Calculated properties

We ran harmonic transition-state theory on rev-vdW-DF2 on the reaction C2H5* → CH3CH* + H* on Ru/Si-terminated CsCl-type RuSi(110) (remark: this method missed its lab check on barriers) and found that its log10(kf/s⁻¹) at 200 °C is 6.5, its log10(kf/s⁻¹) at 300 °C is 7.5, its log10(kf/s⁻¹) at 400 °C is 8.2 and its log10 of the reverse reaction rate per site in s⁻¹ at unit coverages and 300 °C is 9.8. We ran PBEsol on HSE06 geometries on the model's 6 Hf atoms bonded to five O in the amorphous HfO2 in a stack of HfO2 on SiO2/Si(110) (remark: atoms' shifts narrowly missed their lab check; one small model of the interface; the frozen core made Hf's shifts 21% too large in test molecules) and found that its mean initial-state Hf 4f core-level shift (CLS), referenced to the average BE inside the a-HfO2 is -0.04 eV, its lowest value of the initial-state Hf 4f core-level shift (CLS) with the mean line inside the a-HfO2 layer taken as zero is -0.42 eV and its max initial-state ΔEB(Hf 4f) relative to the average EB inside the amorphous HfO2 is 0.62 eV.